Simulation summary

At the r2SCAN-D4//ωB97X-D3(BJ) level, the gas-phase dissociative ionization e⁻ + LaCl2(OSiMe3) → LaCl2 + OSiMe3⁺ (rearranged) + 2 e⁻ (remark: not checked against measurements) shows a thermochemical threshold energy at 0 K of 11.65 eV.

According to transition-state theory on ωB97M-V//r2SCAN+rVV10, the etch step (*Ge)2(*GeH)Ge(SH) + HF(g) + H2O(g) → (*Ge)2GeF(SH) + *GeH2 + H2O(g) (HF breaking the Ge-Ge dimer bond, with H2O as the proton's relay) on Ge(100)-(2×1), with one SH and one H on each dimer, and every SH on the same side of the row (at a site where one Ge atom starts bonded to S at 2.26, Ge at 2.45, Ge at 2.46, Ge at 2.50 Å, 1.28 nm² cell) (remark: r2SCAN+rVV10 missed its lab check on barriers) has a log10 of the rate constant of crossing the barrier in s⁻¹ (from the adsorbed state, 25 °C) of -16.9, a log10 of the rate constant of crossing the barrier in s⁻¹ (from the adsorbed state, 250 °C) of -4.7 and a log10 of the rate constant of crossing the barrier in s⁻¹ (from the adsorbed state, 600 °C) of 1.7.

According to r2SCAN+rVV10, an individual Co adatom on Au(111) at +1.5% (tensile) in-plane biaxial strain (remark: not checked against measurements) has a hopping diffusion barrier in the easiest direction of 0.103 eV and a barrier for exchange with a surface atom of 0.662 eV.

According to PBEsol ΔSCF on r2SCAN+rVV10 geometries, a Ti atom (in C9H17N2O3Ti; bonded to 2 N and C, and to O of the surface) of the adsorbed product of the step O-Ti(C5H5)(NMe2)2* + O3 → O-Ti(NMe2)2(C5H5O3)* (earlier: TiCp(NMe2)3 binds at O-H and loses NMe2 as HNMe2) on (101) surface of α-cristobalite SiO2 with a single-silanol density of 4.9 nm⁻² (coverage 0.61 per nm²) (remark: its lab check passed, but had no case like this; its calibration, in a metal, may not carry over; the product may have lower forms; less sure for a transition metal in a compound) has a core-level Ti 2p3/2 binding energy (from the vacuum level of the adsorbate-free surface, calibrated to one measured line) of 461.70 eV.

At the LAK on r2SCAN geometries level, an O atom (bonded to 1 In, 1 Ga and 2 Zn; 2.82 Å from the defect) at an O vacancy holding two H (charge +2; as one H on metal and a hydroxyl; the missing O was bonded to 2 In and 2 Zn; nearest metals Zn at 1.9 Å, In at 2.2 Å, In at 2.5 Å, Zn at 2.6 Å and Ga at 3.3 Å) in amorphous indium gallium zinc oxide with an atomic ratio of In:Ga:Zn = 1:1:2 (remark: such values missed their lab check; a learned potential made the glass; the sign means little, as η is near 1) shows a quadrupole coupling C_Q of ¹⁷O of 1.56 MHz.

At the DFT (r2SCAN) level, a Ga atom (bonded to 4 O; 2.35 Å from the defect) at an O vacancy holding two H (charge +2; as one H on metal and a hydroxyl; the missing O was bonded to 2 Ga and 1 Zn; nearest metals Ga at 1.7 Å, Zn at 2.0 Å, Ga at 2.5 Å, Zn at 2.9 Å and Ga at 3.1 Å) in amorphous Ga-Zn oxide (Ga:Zn = 2:1) (remark: such values missed their lab check; a learned potential made the glass; includes a lasting rearrangement of the glass) shows a quadrupole coupling C_Q of ⁷¹Ga of 15.1 MHz and a field-gradient asymmetry η of 0.83.

At the rev-vdW-DF2//r2SCAN+rVV10 level, the ligand transfer F* + AlH(CH3)2 → H* + AlF(CH3)2, which hands H to a top Al atom (originally bonded to 5 F) on amorphous AlF3 (a-AlF3) (1.39 nm² cell) (remark: r2SCAN+rVV10 missed its lab check on barriers; a higher saddle may lie on the way; a more strongly bound state lies off this path; one site of one small amorphous model; the barrier may be largely the molecule's release from another site) shows an overall barrier (largest rise from any state to a later one, desorption included) of 1.51 eV.

According to r2SCAN ΔSCF on r2SCAN+rVV10 geometries, a C atom (in C2H6InO3; bonded to 3 H and In) of the adsorbed product of the step O-InMe2* + O3 → O-InMe(CH2-OOOH)* (earlier: InMe3 binds at O-H and loses Me as CH4) on surface-hydroxylated bixbyite-structured In2O3(111) bearing 3.4 bridge-bonded OH per nm² (coverage 0.56 per nm²) (remark: not checked against measurements; the product may have lower forms) has a core-level C 1s binding-energy shift (relative to C bonded to 3 H and In in gaseous InMe3) of -0.53 eV, an initial-state part of the C 1s shift (relative to C bonded to 3 H and In in gaseous InMe3) of 0.48 eV and a final-state (screening) part of the C 1s shift (relative to C bonded to 3 H and In in gaseous InMe3) of -1.01 eV.

At the DLPNO-CCSD(T)/CBS//B3LYP-D4 plus ωB97M-V/SMD solvation level, the reaction of CH3C(O)OOH with Si(NH2)3(SiH3) in water to give CH3COOH and Si(NH2)3(OSiH3) (undissociated molecules at 1 mol/L in pure water, no explicit solvent) (remark: checked against only a few measurements) shows a Gibbs energy of reaction at 25 °C of -556.8 kJ/mol.

According to PBEsol ΔSCF on r2SCAN+rVV10 geometries, an F atom (in F6W; bonded to W, and to Zn of the surface; one of 3 alike) of reacted WF6 (split into F5W (on O and Zn) and F (on Zn)) on fluorinated wurtzite-phase ZnO(10-10) carrying 11.9 F/nm² (coverage 0.75 per nm²) (remark: its lab check passed, but had no case like this; the surface is metastable, as it has a lower form; other products may be lower) has a core-level F 1s binding energy (from the vacuum level of the adsorbate-free surface, calibrated to one measured line) of 691.84 eV.

At the r2SCAN+rVV10 level, wurtzite GaN with Ca on 33.3% of the cation sites and Nb on 16.7% of the cation sites (stress-free, one quasi-random Ga24Ca16Nb8N48 cell, uniform polarization reversal through the layered hexagonal structure) shows a volume per cation site (at the transition state) of 26.41 Å³, a c/a ratio (at the transition state) of 1.237 and a theoretical band gap (at the transition state) of 1.4 eV.

At the ωB97M-V//ωB97X-D3(BJ) level, gaseous SbH2(NiPr2) (name: (diisopropylamido)dihydridoantimony) (remark: the ion is at best metastable) shows a Sb 5p share of the extra electron's orbital in the relaxed anion of 58 %, a N 2p share of the extra electron's orbital in the relaxed anion of 18 %, a H 1s share of the extra electron's orbital in the relaxed anion of 12 % and a root-mean-square radius of the extra electron's orbital in the relaxed anion of 2.2 Å.

According to r2SCAN+rVV10, the etch step H(g) → H (on the site's neighbour Si), with none of the surface's bonds parted (the first reaction of H• near the Ge-Si back bond of (*Si)GeH2(OH)) on Si(111):H (1 H per top Si) (1.15 nm² cell) (remark: its k-points omit Γ, so the gap may be too wide) has a highest occupied level of the slab (before the step, relative to vacuum) of -5.33 eV and a lowest unoccupied level of the slab (before the step, relative to vacuum) of -3.90 eV.

According to HSE06-D3(BJ)//r2SCAN+rVV10, the etch step *Ga + *SbH2 + HBr(g) → *Ga-Br + SbH3(g) (HBr turning SbH2 into SbH3; once the site has reacted with 2 HBr) on unpassivated GaSb(110) surface (1.58 nm² cell) (remark: not checked against measurements; a better way to the gas may need less; a higher saddle may lie on the way; the barrier may be largely the molecule's release from another site; the saddle covers only a later part of the step) has an overall barrier (largest rise from any state to a later one, desorption included) of 1.50 eV.

According to HISS, oxygen vacancy near the Al2SiO5/GaN(0001) interface (5.0 Å into the amorphous Al2SiO5 from interface 1, the Ga face, (0001), of GaN against Al2SiO5, at a site bonded to 2 Al + 1 Si) (remark: one site in one model; a metastable level in HSE06; not converged with the cell's size; a lower structure may be missing; the same calculation in HSE06 missed its lab check) has a transition level above valence band of GaN (+2/+1) of 3.92 eV.

According to hybrid DFT (HSE06), Cd on Ge's site in rutile GeO2 (space group P42/mnm) (net spin 1 μB at charge -1 and 0 μB at charge -2) has a transition level above valence band (-1/-2) of 1.43 eV and a transition level below conduction band (-1/-2) of 2.35 eV.

According to RPBE, Sn substituting for Al at the Σ5 (310)[001] symmetric tilt grain boundary in RhAl with the CsCl structure (one solute atom per 0.84 nm²) (remark: not checked against measurements) has a Rice-Wang change in the work of separation per solute atom (negative if embrittling) (solute left where the cleavage finds it) of -0.09 eV.

According to DFT (r2SCAN), Zr on Hf's site next to interstitial Cu in monoclinic HfO2 (space group P21/c) (charge -1, atom: Cu with 4 O at 1.95 to 2.38 Å, 4 Hf at 2.54 to 2.81 Å and 1 Zr at 2.58 Å, part of the defect) has a Bader charge of Cu (ground state) of 0.01 e.

According to DD-PBE0 on HSE06 geometries, a pair made of a vacancy on the Ga sublattice and a substitutional S impurity at the As site in gallium(III) arsenide (charge -1, spin 1/2, about Cs symmetry, nucleus: As with 4 Ga at 2.45 to 2.47 Å, 4.17 Å from the atom with the most spin, mean of 2 alike) (remark: the isotropic part lacks core polarization) has an isotropic ⁷⁵As hyperfine coupling a of 5.59 MHz and an axial ⁷⁵As hyperfine coupling b (A∥ = a + 2b) of 8.79 MHz.

According to r2SCAN ΔSCF on r2SCAN+rVV10 geometries, a surface Cu atom (bonded to 9 Cu, and to Hf of the adsorbate; 0.1 Å above the adsorbate-free surface's top heavy atom) beside intact adsorbed Hf(NEtMe)4 on adsorbate-free Cu(111) (coverage 0.67 per nm²) (remark: its lab check passed, but had no case like this) has a core-level Cu 2p3/2 binding energy (from the Fermi level, calibrated to one measured line) of 932.63 eV, a core-level Cu 2p3/2 binding-energy shift (relative to the substrate's own line) of -0.17 eV, an initial-state part of the Cu 2p3/2 shift (relative to the substrate's own line) of -0.25 eV and a final-state (screening) part of the Cu 2p3/2 shift (relative to the substrate's own line) of 0.08 eV.

At the harmonic transition-state theory on RPBE//rev-vdW-DF2 level, the reaction AlHI2* → AlI2* + H* on Al-terminated NiAl(100) (remark: an adsorbate has partly split) shows a log10 of the backward rate constant in s⁻¹ (300 °C, per site at unit coverages) of 10.1.

According to DFT (r2SCAN), a Ga atom (with a share of the trapped electrons; neighbours O at 1.87, 1.87 and 1.88 Å; nearest metal In at 2.66 Å; 1.64 Å from the defect) at an O vacancy (charge 0; the missing O was bonded to 2 In and 2 Ga; nearest metals Ga at 1.6 Å, In at 1.8 Å, In at 2.5 Å, Ga at 2.8 Å and Zn at 2.9 Å) in amorphous indium gallium zinc oxide with an atomic ratio of In:Ga:Zn = 2:3:1 (remark: a learned potential made the glass) has a gain of s electrons in the atom's sphere (relative to the same atom without the defect) of 0.14.

At the hybrid DFT (HSE06) level, V_Ga near the interface of SiO2 with the (1-100) face of GaN (0.6 Å into the GaN from interface 2, at a site bonded to 3 N + 1 O) (remark: one site in one model; the carrier is trapped on other atoms nearby) shows a net spin moment (charge state +1) of 0.00 μB and a shortest distance across the vacancy, N-N (charge state +1) of 1.09 Å.

At the r2SCAN-D4//ωB97X-D3(BJ) level, the vapor-phase oxidative addition (OA) step Rh(CH2CHCH2)(CO)2 + CH3OH → RhH(CH2CHCH2)(CH3O)(CO)2 (remark: the same calculation in ωB97M-V missed its lab check on transition metals' reaction enthalpies; the path may end in a higher isomer of the product) shows a reaction enthalpy at 298 K of 68.4 kJ/mol.

At the HISS level, interstitial W in alpha-Al2O3 (space group R-3c) (net spin 2 μB at charge +2 and 1 μB at charge +1) (remark: such values missed their lab check) shows an emission width at 0 K (electron capture at charge +2) of 0.75 eV and an emission width at 0 K (hole capture at charge +1) of 0.75 eV.

At the ωB97X-D3(BJ) level, an intermediate of the gas-phase ligand exchange Mo(CH2CHCH2)Cp(CO)2 + BCl3 → MoCpCl(CO)2 + BCl2CH2CHCH2 (singlet, with both the old and the new bonds) shows a Mo-C distance (bond that the reaction breaks) of 2.29 Å, a Mo-C Mayer bond order (bond that the reaction breaks) of 1.31, a B-Cl distance (bond that the reaction breaks) of 2.02 Å, a B-Cl Mayer bond order (bond that the reaction breaks) of 0.68, a Mo-Cl distance (bond that the reaction forms) of 2.50 Å and a Mo-Cl Mayer bond order (bond that the reaction forms) of 0.70.

According to HSE06-D3(BJ)//r2SCAN+rVV10, the etch step CH3F(g) → CH3 (on 1 O) + F (on 1 Ti), with the surface's Ti-O parted (CH3F breaking its C-F bond) on bare anatase TiO2(001) (1.28 nm² cell) (remark: not checked against measurements; the surface is metastable, as it has a lower form) has an adsorption energy before reaction (negative if bound) of -0.75 eV and a reaction energy (from the separated reactants to the product) of -2.64 eV.

At the hybrid DFT (HSE06) level, H interstitial in amorphous In-Ga-O (In:Ga = 2:1) (mean over 4 sites with 2 In around the site) (remark: a learned potential made the glass; not checked against measurements; in r2SCAN it would probably ionise first at some sites; a larger cell would probably lower r2SCAN's barrier at most sites) shows a lowest single-hop barrier (charge -1, from H on metal to a hydroxyl) of 1.14 eV.

At the DFT (r2SCAN) level, Zr on Ga's site next to interstitial O in beta-Ga2O3 (space group C2/m) (charge -1, on the Ga site with 6 O at 1.94 to 2.07 Å) shows a Bader charge of Ga (one atom 2.9 Å from the defect's centre) of 1.91 e, a Bader charge of O (mean over 2 atoms 3.1 Å from the defect's centre, the lower in value of 2 sorts there) of -1.33 e, a Bader charge of O (one atom 3.1 Å from the defect's centre, the higher in value of 2 sorts there) of -1.27 e, a Bader charge of Ga (one atom 3.5 Å from the defect's centre) of 2.00 e, a Bader charge of O (mean over 2 atoms 3.5 Å from the defect's centre) of -1.31 e and a Bader charge of Ga (one atom 3.9 Å from the defect's centre) of 1.99 e.

At the DFT (r2SCAN) level, a P antisite on the In site in indium(III) phosphide (charge 0, C3v symmetry, local vibrational mode: the highest of 6, 2-fold degenerate) shows a harmonic wavenumber of 394 cm-1 and a harmonic wavenumber (64-site cell, one k-point) of 394 cm-1.

According to ωB97M-V/SMD//B3LYP-D4 with 12 explicit outer waters, [Fe(NO3)2(H2O)3] (solvent: water) (pentagonal bipyramidal, quintet, ligand bound by 4 O; ligand, in any protonation state: nitrate) has a total intrinsic atomic orbital charge on the outer waters of 0.21 e.

According to optB86b-vdW, a parallel bilayer of H-WTe2 on GaS in AbbA CaC stacking (sites lettered from the bottom, anions in capitals, strained to a common lattice) (remark: not checked against measurements) has a valence band maximum relative to the vacuum above of -4.908 eV and a conduction band minimum relative to the vacuum above of -3.878 eV.